compound & case & theory & remark & quadrupole coupling eQVzz/h of ⁸⁷Sr [MHz] & field-gradient asymmetry η & net spin on the atom (in its Voronoi cell) [electrons] & net d spin on the atom (in its PAW sphere) [electrons] \\
\hline
antiferrodistortive TiSrO3 & Mn_Ti, charge 0, spin 3/2, about C1 symmetry, nucleus: Sr with 12 O at 2.67 to 2.88 Å, 3.34 Å from the atom with the most spin, mean of 6 alike & HSE06 & some of the distortion may be the host's own; its structure isn't quite that of the measured centre & 2.58 & 0.84 & 0.001 & 0.001 \\